{"compound": "BaAg2SnTe2SSe", "space_group": "P1", "method": "PBEsol", "remark": "doubtful: the cell and its end members may not have kept one structure", "energy of mixing ΔE_mix (reference states: BaAg2SnS3Se and BaAg2SnTe3Se, both in space group P1) [meV atom⁻¹]": 14.21}